Simulation summary

## hydroxylated m-ZrO<sub>2</sub>(-111) with 4.5 bridging OH/nm², reaction O-H* + SiMe3(NMe2) → O-SiMe3* + HNMe2 (SiMe3(NMe2) = (dimethylamino)trimethylsilane), 1.33 nm² supercell, gas pressure 10 Pa
transition-state theory on r2SCAN+rVV10 results
remark: not checked against measurements
E<sub>A</sub> (Arrhenius) for volatile product desorption at 250 °C: 0.37 eV
log10 of the prefactor of desorption of the gaseous product in s⁻¹ at 250 °C: 16.0
log10 of the rate coefficient for desorption of the gaseous product in s⁻¹ at 250 °C: 12.5

## a-Si<sub>3</sub>N<sub>4</sub> surface bearing 4.3 NH<sub>2</sub> groups and 4.3 NH groups per nm², reaction N-H* + Ru(EtCp)(dmpd) → N-Ru(EtCp)* + Hdmpd (Ru(EtCp)(dmpd) = (2,4-dimethylpentadienyl)(ethylcyclopentadienyl)ruthenium), 1.16 nm² supercell, gas pressure 10 Pa
transition-state theory on HSE06-D3(BJ)//r2SCAN+rVV10 results
remark: not checked against measurements; its edge-sharing tetrahedra may be unusually reactive; one patch of a glass that a learned potential made; the slab has a lower form
E<sub>A</sub> (Arrhenius) for volatile product desorption at 250 °C: 1.67 eV
log10 of the rate coefficient for desorption of the gaseous product in s⁻¹ at 250 °C: 4.0

## amorphous TiO<sub>2</sub> surface bearing 4.1 OH groups per nm², reaction O-H* + Ru(EtCp)2 → O-Ru(EtCp)* + EtCpH (Ru(EtCp)2 = bis(ethylcyclopentadienyl)ruthenium) at a full inhibitor layer of aniline (bound by aniline + OH* → C6H6N* + H2O; 2.7 per nm²), less one molecule per cell,, 1.46 nm² supercell, gas pressure 10 Pa
transition-state theory on rev-vdW-DF2//r2SCAN+rVV10 results
remark: not checked against measurements; one patch of a glass that a learned potential made; the separated products may be too high; with estimated vibrations
E<sub>A</sub> (Arrhenius) for volatile product desorption at 250 °C: 0.82 eV
log10 of the rate coefficient for desorption of the gaseous product in s⁻¹ at 250 °C: 10.4

## amorphous Al2O3 with 7.2 OH per nm², reaction C6H5S* + H2 → PhSH + H* at a full inhibitor layer of benzenethiol (bound by PhSH + OH* → C6H5S* + H2O; 2.7 per nm²), 1.11 nm² cell, gas at 10 Pa
transition-state theory on HSE06-D3(BJ)//r2SCAN+rVV10 results
remark: r2SCAN+rVV10 missed its lab check on layers' densities and losses; one patch of a glass that a learned potential made; the reference surface relaxed to a lower form; the slab has a lower form
E<sub>A</sub> (Arrhenius) for volatile product desorption at 250 °C: 1.07 eV
log10 of the rate coefficient for desorption of the gaseous product in s⁻¹ at 250 °C: 7.6

## amorphous SiO<sub>2</sub> surface bearing 4.1 OH groups per nm², reaction C3H9OSi* + H* → C3H10OSi at a full inhibitor layer of hexamethyldisilazane (bound by SiMe3(NHSiMe3) + H* → SiC3H9* + SiC3H11N; 2.8 per nm²), 1.45 nm² supercell
transition-state theory on rev-vdW-DF2//r2SCAN+rVV10 results
remark: r2SCAN+rVV10 missed its lab check on layers' densities and losses; one patch of a glass that a learned potential made; the slab has a lower form; with estimated vibrations
E<sub>A</sub> (Arrhenius) for volatile product desorption at 250 °C: 0.51 eV
log10 of the rate coefficient for desorption of the gaseous product in s⁻¹ at 250 °C: 12.5

## Cu (111), bare, reaction [CH3O3S]* + Ru(tmm)(CO)3 → [CH3O3S]Ru(tmm)(CO)2* + CO (Ru(tmm)(CO)3 = tricarbonyl(trimethylenemethane)ruthenium) at a full inhibitor layer of methanesulfonic acid (bound by MeSO3H → CH3SO3* + ½ H2; 5.4 per nm²), 1.48 nm² supercell, gas pressure 10 Pa
transition-state theory on rev-vdW-DF2//r2SCAN+rVV10 results
remark: not checked against measurements; the reference layer relaxed to a lower form; with estimated vibrations
E<sub>A</sub> (Arrhenius) for volatile product desorption at 250 °C: 0.22 eV
log10 of the rate coefficient for desorption of the gaseous product in s⁻¹ at 250 °C: 11.9

## hydroxylated rutile SnO2(110), with 4.7 terminal OH and 4.7 bridging OH per nm², reaction OH* + BuSH → SBu* + H2O (BuSH = butanethiol), 1.29 nm² cell, gas at 10 Pa
transition-state theory on rev-vdW-DF2//r2SCAN+rVV10 results
remark: not checked against measurements; sensitive to the slab's thickness
E<sub>A</sub> (Arrhenius) for volatile product desorption at 250 °C: 0.42 eV
log10 of the rate coefficient for desorption of the gaseous product in s⁻¹ at 250 °C: 11.5

## amorphous HfO<sub>2</sub> surface bearing 6.7 OH groups per nm², reaction [C4H10O3P]* + Ru(tmm)(CO)3 → [C4H10O3P]Ru(tmm)(CO)2* + CO (Ru(tmm)(CO)3 = tricarbonyl(trimethylenemethane)ruthenium) at a full inhibitor layer of butylphosphonic acid (bound by BuPO3H2 + OH* → PC4H10O3* + H2O; 3.3 per nm²), less one molecule per cell,, 1.19 nm² supercell, gas pressure 10 Pa
transition-state theory on ωB97M-V//r2SCAN+rVV10 results
remark: not checked against measurements; one patch of a glass that a learned potential made; the separated products may be too high; with estimated vibrations
E<sub>A</sub> (Arrhenius) for volatile product desorption at 250 °C: 0.10 eV
log10 of the rate coefficient for desorption of the gaseous product in s⁻¹ at 250 °C: 12.9

## amorphous Ta<sub>2</sub>O<sub>5</sub> surface bearing 4.7 OH groups per nm², reaction O-H* + Ru(EtCp)2 → O-Ru(EtCp)* + EtCpH (Ru(EtCp)2 = bis(ethylcyclopentadienyl)ruthenium) at a full inhibitor layer of bis(dimethylamino)dimethylsilane (bound by SiMe2(NMe2)2 + H* → SiC4H12N* + C2H7N; 3.1 per nm²), less one molecule per cell,, 1.27 nm² supercell, gas pressure 10 Pa
transition-state theory on r2SCAN+rVV10 results
remark: not checked against measurements; one patch of a glass that a learned potential made; the slab has a lower form; with estimated vibrations
E<sub>A</sub> (Arrhenius) for volatile product desorption at 250 °C: 1.24 eV
log10 of the prefactor of desorption of the gaseous product in s⁻¹ at 250 °C: 19.6
log10 of the rate coefficient for desorption of the gaseous product in s⁻¹ at 250 °C: 7.7

## Mo (110), bare, reaction C4H7O* + H2 → butanal + H* at a full inhibitor layer of butanal (bound by butanal → C4H7O* + ½ H2; 5.9 per nm²), 1.54 nm² supercell, gas pressure 10 Pa
transition-state theory on optB88-vdW//r2SCAN+rVV10 results
remark: r2SCAN+rVV10 missed its lab check on layers' densities and losses; the reference surface relaxed to a lower form
E<sub>A</sub> (Arrhenius) for volatile product desorption at 250 °C: 1.68 eV
log10 of the rate coefficient for desorption of the gaseous product in s⁻¹ at 250 °C: 3.1

## pristine NiAl(110), reaction [C6H6N]* + HfCl4 → Cl* + [C6H6N]HfCl3 at a full inhibitor layer of aniline (bound by aniline → C6H6N* + ½ H2; 4.3 per nm²), less one molecule per cell,, 0.92 nm² supercell, gas pressure 10 Pa
transition-state theory on optB88-vdW//r2SCAN+rVV10 results
remark: not checked against measurements; with estimated vibrations
E<sub>A</sub> (Arrhenius) for volatile product desorption at 250 °C: 1.22 eV
log10 of the rate coefficient for desorption of the gaseous product in s⁻¹ at 250 °C: 6.0

## 2×1 reconstruction of Si(100) with one NH<sub>2</sub> and one H coadsorbed on each dimer and NH<sub>2</sub> at the same end of every dimer in a row, reaction N-H* + SiMe3(NMe2) → N-SiMe3* + HNMe2 (SiMe3(NMe2) = (dimethylamino)trimethylsilane), 1.18 nm² supercell, gas pressure 10 Pa
transition-state theory on HSE06-D3(BJ)//r2SCAN+rVV10 results
remark: not checked against measurements
E<sub>A</sub> (Arrhenius) for volatile product desorption at 250 °C: 0.33 eV
log10 of the rate coefficient for desorption of the gaseous product in s⁻¹ at 250 °C: 12.5

## Cu<sub>2</sub>O(100) with 5.6 bridging OH/nm² (model of native copper oxide), reaction O-H* + WF6 → O-WF5* + HF, 1.43 nm² supercell, gas pressure 10 Pa
transition-state theory on r2SCAN+rVV10 results
remark: not checked against measurements
E<sub>A</sub> (Arrhenius) for volatile product desorption at 250 °C: 0.60 eV
log10 of the prefactor of desorption of the gaseous product in s⁻¹ at 250 °C: 15.6
log10 of the rate coefficient for desorption of the gaseous product in s⁻¹ at 250 °C: 9.8

## model Ru native oxide: disordered RuO<sub>2</sub> overlayer on Ru(0001), 3.8 OH per nm², reaction O-H* + MoF6 → O-MoF5* + HF, 1.57 nm² supercell, gas pressure 10 Pa
transition-state theory on rev-vdW-DF2//r2SCAN+rVV10 results
remark: not checked against measurements; its electronic state is in doubt; one patch of a glass that a learned potential made; the reference surface relaxed to a lower form
E<sub>A</sub> (Arrhenius) for volatile product desorption at 250 °C: 0.56 eV
log10 of the rate coefficient for desorption of the gaseous product in s⁻¹ at 250 °C: 10.4

## AlN(0001) with θ(NH<sub>2</sub>) = 0.75 and θ(NH<sub>3</sub>) = 0.25 per top-layer Al atom, reaction N-H* + MoO2Br2 → N-MoO2Br* + HBr, 1.00 nm² supercell, gas pressure 10 Pa
transition-state theory on optB88-vdW//r2SCAN+rVV10 results
remark: not checked against measurements; the adsorbed by-product has given its proton to another atom; the polar slab has an unscreened field
E<sub>A</sub> (Arrhenius) for volatile product desorption at 250 °C: 0.45 eV
log10 of the rate coefficient for desorption of the gaseous product in s⁻¹ at 250 °C: 11.5

## TiN(111) ending in a complete oxygen layer at the would-be nitrogen sites, with every third O atom bonded to H, reaction Ru(tmm)(CO)3 → Ru(tmm)(CO)2* + CO (Ru(tmm)(CO)3 = tricarbonyl(trimethylenemethane)ruthenium), 0.93 nm² supercell, gas pressure 10 Pa
transition-state theory on r2SCAN+rVV10 results
remark: not checked against measurements; with estimated vibrations
E<sub>A</sub> (Arrhenius) for volatile product desorption at 250 °C: 0.23 eV
log10 of the prefactor of desorption of the gaseous product in s⁻¹ at 250 °C: 13.8
log10 of the rate coefficient for desorption of the gaseous product in s⁻¹ at 250 °C: 11.5